Fr2BrCl (space group R-3m); r2SCAN+rVV10; calculated band-gap energy 4.49 eV
Fr5AmO6 (space group C2/m, no. 12); DFT-r2SCAN; calculated band-gap energy 0.46 eV
ZnGaCrO4 (space group Imma); DFT-HSE06; calculated band-gap energy 4.38 eV
MgPtZn (space group P-62m, no. 189); DFT-r2SCAN; calculated band-gap energy 0.00 eV
Sr2CePaP4 (space group P2/m, no. 10); r2SCAN+rVV10; calculated band-gap energy 0.00 eV
Zr2RhIrBi2 (space group Pm, no. 6); DFT-HSE06; calculated band-gap energy 1.27 eV
Ca3Mn2W2O12 (space group P1); DFT-HSE06; calculated band-gap energy 2.64 eV
PbCoRuO6 (space group P312, no. 149); DFT-HSE06; calculated band-gap energy 0.87 eV
Sr5Sb3O (space group I4/mcm, no. 140); DFT-HSE06; calculated band-gap energy 0.32 eV
RaPm2PdO5 (space group P4/mbm); DFT-r2SCAN (remark: 4f levels left out); calculated band-gap energy 2.57 eV
Cs2Mo4O13 (space group P-1, no. 2); DFT-HSE06; calculated band-gap energy 4.62 eV
ZrV2B2 (space group I4/mmm, no. 139); DFT-r2SCAN; calculated band-gap energy 0.00 eV
CaZr4Se8 (space group R-3m, no. 166); DFT-HSE06; calculated band-gap energy 0.00 eV
Cs2PtTeSe (space group Imm2, no. 44); DFT-HSE06; calculated band-gap energy 1.87 eV
Cs4LiNp3O12 (space group Immm, no. 71); DFT-HSE06; calculated band-gap energy 2.79 eV
Ca2Rh3Si (space group R-3m); DFT-r2SCAN; calculated band-gap energy 0.00 eV